solid Zr(C12H24N3)2Cl2 (C12H24N3 has SMILES CC(C)N=C([N-]C(C)C)N1CCCCC1), molecular solid in P1̄, primitive cell of 2 formula units, assumed to pack like the corresponding titanium compound | rev-vdW-DF2 | mean distance between bonded zirconium and chlorine atoms 2.460 angstrom | mean distance between bonded zirconium and nitrogen atoms 2.227 angstrom | closest intermolecular H···H contact 2.07 angstrom | shortest Cl···H contact between neighbouring molecules 2.72 angstrom | shortest C···H contact between neighbouring molecules 2.78 angstrom